{"compound": "monoclinic hafnia", "system": "In_Hf-Mg_Hf pair, charge -1, atom: O with 1 O at 1.50 Å, 1 Mg at 2.06 Å and 1 Hf at 2.21 Å, 2.1 Å from the defect", "method": "r2SCAN", "Bader charge of O (ground state) [e]": -0.74, "change in the Bader charge of O (from the perfect crystal) [e]": 0.55}
{"compound": "(101) face of alpha-cristobalite SiO2 carrying 4.9 hydroxyls per square nanometre as single silanols", "system": "O atom (in C4FeO4; bonded to C; O-C 1.15 Å; one of 2 alike) of the adsorbed product of the step Fe(CO)5 → Fe(CO)4* + CO, coverage 0.61 × 10¹⁴ cm⁻²", "method": "r²SCAN on r²SCAN+rVV10 geometries", "remark": "the product may have lower forms", "Bader charge of O (ground state) [e]": -1.16, "range of the initial-state O 1s shifts over the like atoms (highest less lowest) [eV]": 0.13}
{"compound": "monoclinic ZrO2", "space_group": "P21/c", "system": "C on O's site next to Sr on Zr's site, charge -2, on the O site with 4 Zr at 2.15 to 2.27 Å", "method": "r2SCAN", "Bader charge of O (one atom 2.4 Å from the defect's centre) [e]": -1.35, "Bader charge of O (one atom 2.5 Å from the defect's centre) [e]": -1.34, "Bader charge of Zr (one atom 2.5 Å from the defect's centre) [e]": 2.46, "Bader charge of Zr (one atom 2.6 Å from the defect's centre) [e]": 2.48, "Bader charge of O (one atom 2.7 Å from the defect's centre) [e]": -1.19, "Bader charge of Zr (one atom 2.9 Å from the defect's centre) [e]": 2.57}